Calculated properties

PBEsol gives a neutral Ti vacancy defect in barium titanium lead oxide Ba3Ti2PbO9 (No. 38) (30 atoms/cell) an average outward relaxation of the first-neighbor shell around the defect of 0.146 Å and a max. displacement of host atoms of 0.411 Å.
r2SCAN+D3(BJ)-ATM gives the (0001) face of Ti2Pd2Sn intermetallic (No. 166) (9.5 Å thick film) a work function of 3.73 eV.
r²SCAN predicts that a Lu atom occupying an Y lattice site (5-fold site) in Y5Ir3 intermetallic (No. 9) (on 1 of 20 sublattice sites) has a unit-cell edge length a of 12.67 Å, a lattice parameter b of 10.99 Å, a c of 6.259 Å, an average of the 5 shortest interatomic distances from the doping site of 2.948 Å and a relative variation of the volume per atom of -0.388 %.
MGGAC predicts that the (100) surface of Ti5AlSn2 (I4/mcm) (10.5 Å film) has a density of states N(E) averaged over approximately EF ± 0.2 eV of 1.265 states/eV per atom.